We ran HSE06 on B4P2AsSb in Pmm2 (at 15 GPa) and found that its calculated smallest direct gap is 1.372 eV. We ran MACE-MPA-0 (machine-learned potential) on Al4As3Bi in P-43m (on the lattice of Ga4As3Bi) (remark: without LO-TO splitting) and found that its highest zone-center phonon frequency is 322 cm⁻¹.